Calculated properties

La₂Se₂HF (space group P6̄m2, #187) / r2SCAN / a: 4.182 Å / c: 8.150 Å
Hf₂Ni₃CuAl₂ (space group P3m1, #156) / r²SCAN+rVV10 / cell volume per atom: 14 A^3/atom
HPbOI, 2D slab / r²SCAN+rVV10 / VBM depth below vacuum: 6.0 eV
half-Heusler ErPdSb, gold substitutional on palladium (Au_Pd), site fraction 1/8 / HSE06 / DOS near E_F (about ±0.4 eV): 0.520 states/eV per atom / spin polarisation in the vicinity of the Fermi level: -80.61 % / net spin magnetisation per cell: 22.14 μB / largest local magnetic moment (spin contribution): 3.025 μB
Ba₃LaO₄ (space group P1̄, #2) / TM / DOS near E_F (about ±0.4 eV): 0.239 states/eV per atom
Y₅Ge₃C (space group P6₃/mcm, #193), arsenic substitutional on germanium (As_Ge), site fraction 1/12 / PBEsol / DOS near E_F (about ±0.4 eV): 0.556 states/eV per atom
La₂AsTe(112̄0) surface (space group R3̄m, #166), film thickness 11.0 Å / PBEsol+SOC / calculated VBM–CBM gap: 0.0 eV
Pb₂TiSnO₆ (space group Pmm2, #25) / PBEsol / cell volume per atom: 13 A^3/atom
ScTiCu4Al2 (space group I41/amd), (110) surface, 8.6 Å film / HSE06 / work function: 4.2 eV
CaTlTeI, Br substituting for I in a sheet, 1 in 9 / LDA (remark: doubtful) / electron affinity: 4.0 eV
MgZn₇SeTe₇ (space group Pmm2, #25) / r²SCAN+D3(BJ)-ATM / cell volume per atom: 28 A^3/atom
Mg₃Zn₈Ga (space group Cm, #8), neutral zinc vacancy (V_Zn) (site 4 of 6), cell size N_atoms = 36 / r²SCAN+D3(BJ)-ATM / DOS near E_F (about ±0.4 eV): 0.275 states/eV per atom
AuAg₅(110) surface (space group P4/mmm, #123), film thickness 8.1 Å / r²SCAN+D3(BJ)+SOC / work function: 4.3 eV
chalcopyrite ZnSnAs2 (space group I-42d), Si substituting for Zn, 1 in 10 / LDA (remark: doubtful: it includes the strain energy of another functional's geometry) / ΔE_sub: 1.5 eV
Pd₂₀Te₇ (space group R3̄, #148), chlorine substitutional on tellurium (Cl_Te) (12-fold site), site fraction 1/14 / r2SCAN / DOS near E_F (about ±0.4 eV): 0.456 states/eV per atom
Ti₄TaRu₅(110) surface (space group P4/mmm, #123), film thickness 4.3 Å / r2SCAN / work function: 4.4 eV